Calculated properties

We ran PET-OMat-S (machine-learned potential) on Hg2 S3 Te2 Zn3 [Cm, #8] and found that its formation enthalpy is -0.4 eV/atom.

When C1 N1 Nb3 O1 [Imm2, #44] is calculated with DFT-HSE06, the theoretical energy gap is 0.0 eV.

We ran PET-MAD-S 1.6 (machine-learned potential) on Cs1 Cu1 Po1 [P4/nmm, #129] and found that its atomic volume is 34 A^3/atom.

We ran DFT-r2SCAN on Li4NiZn3 [P4/mmm] (on the lattice of Mg4NiZn3) and found that its N(E) within ~0.2 eV of EF is 0.429 states/eV per atom.

When B2 cobalt aluminide (applied [110]–[001] shear of +2.4%) is calculated with HISS, the theoretical energy gap is 0.0 eV. As measured, unstrained CoAl (Pm-3m) has a band gap of 0 eV (metallic, no gap).

When ZnSn3O4 [Pmm2] is calculated with r²SCAN0+SOC, the theoretical direct gap Eg,dir is 3.115 eV.

When Co1 W2 [Fmmm, #69] is calculated with DFT-PBEsol, the formation enthalpy is 0.1 eV/atom.

When Br6 Cs1 Sb1 Zn1 [P312, #149] is calculated with DFT-HSE06, the theoretical energy gap is 3.7 eV.